Computed values

With vdW-DF, we obtain for Ga2NAs [P3m1] a formation energy of -0.1 eV per atom.

With r2SCAN, we obtain for InAlSb2 [P3m1, No. 156] a volume of 32 Å³ per atom.

Calculations on lead zirconate titanate 50/50 [P4mm, No. 99] with PET-MAD-S 1.6+D3(BJ) (machine-learned potential) yield a volume of 14 Å³ per atom.

With PBE, we obtain for infinite-layer CaCuO2 (under biaxial strain of -3% in the (100) plane) a volume of 12 Å³ per atom.

With r2SCAN, we obtain for AgAuO [P4/mmm, No. 123] (under 2.5 GPa) a density of states within about 0.2 eV of the Fermi level of 0.220 states/eV per atom and a mean Fermi velocity of 7.699 10⁵ m/s.

With PBEsol, we obtain for wurtzite InAs [P63mc] a shear modulus (Hill average) of 25.79 GPa, a Young's modulus (Hill average) of 66.96 GPa, an elastic constant C11 of 92.60 GPa, an elastic constant C12 of 41.54 GPa, an elastic constant C13 of 30.45 GPa and an elastic constant C33 of 108.1 GPa. In experiments on InAs (F-43m), the shear modulus is 28 GPa and the Young's modulus is 74 GPa.

Calculations on sodium hydride [Fm-3m, No. 225] (under biaxial strain of -1.5% in the (001) plane) with PBEsol yield an energy relative to the unstrained cell of 1.167 meV/atom and a mean in-plane stress, positive in tension of -0.886 GPa.

With PET-OMAD-S (machine-learned potential), we obtain for TiMoSeS [P3m1] (-1.5% uniaxial strain along [11-20]) a volume of 15 Å³ per atom.

With r2SCAN, we obtain for In3GaSbP3 [R3m, No. 160] (under biaxial strain of -1.5% in the (0001) plane) a theoretical smallest direct gap of 0.408 eV.

Calculations on SnPtS4 [C2/m] with PET-MAD-S 1.6+D3(BJ) (machine-learned potential) yield a volume of 21 Å³ per atom.

With PBEsol, we obtain for W3MoO12 [Pmm2, No. 25] (under biaxial strain of +1.5% in the (100) plane) (remark: doubtful) an electron effective mass of 0.23 electron masses.

Calculations on Sn5C4Ge [R3m, No. 160] (under 15 GPa) with LDA yield a volume of 15 Å³ per atom.